Simulation summary

Task: estimate the r2SCAN result for CaLa2Sn (P4/mmm, No. 123).
Answer: 5d orbital population per La atom (occupied states) 2.5, centroid of the occupied La 5d PDOS (EF = 0) -1.26 eV, 4f orbital population per La atom (occupied states) 0.1, centroid of the occupied La 4f PDOS (EF = 0) -0.95 eV, 5s orbital population per Sn atom (occupied states) 1.4 and centroid of the occupied Sn 5s PDOS (EF = 0) -7.17 eV